CsUPo₂ (P6₃/mmc, #194) by r2SCAN+rVV10 -> average volume per atom 44.0 Å³/atom
TaVS (P2₁/c, #14) by DFT-r2SCAN -> formation enthalpy -0.68 eV per atom